1. O-atom transfer Ru(CH2CHCHCH2)(CO)2(g) + N2O(g) → RuO(CH2CHCHCH2)(CO)2(g) + N2(g): ωB97M-V//ωB97X-D3(BJ) Eckart transmission coefficient for the highest-energy transition state at 100 °C 1.6, Eckart transmission coefficient for the highest-energy transition state at 200 °C 1.3, Eckart transmission coefficient for the highest-energy transition state at 300 °C 1.2, Eckart transmission coefficient for the highest-energy transition state at 400 °C 1.2